Simulation summary

We ran HSE06 hybrid DFT on a tungsten–carbon defect pair (W_Hf–C_O) in ordered Hf0.5Zr0.5O2 (Pc, No. 7) (polar orthorhombic phase, Hf and Zr in alternate (001) planes, charge -1, spin 1/2, on the O site with 1 Hf and 2 Zr at a mean 2.11 Å, about C1 symmetry, nucleus: Zr with 6 O at 2.10 to 2.28 Å and 1 C at 2.15 Å, 3.53 Å from the atom with the most spin) (remark: not checked against measurements) and found that its ⁹¹Zr quadrupole coupling constant C_Q is -24.4 MHz and its EFG asymmetry parameter η is 0.58. When Ga on Zr's site next to Nb on Zr's site in monoclinic ZrO2 (P21/c) (charge +1, spin 1/2, about C1 symmetry, nucleus: Zr with 7 O at 2.04 to 2.27 Å, 2.27 Å from the atom with the most spin) is calculated with r2SCAN on HSE06 geometries (remark: a lower, rearranged state exists), the ⁹¹Zr quadrupole coupling constant C_Q is -33.0 MHz and the net spin within the atom's Voronoi cell is -0.014 electrons.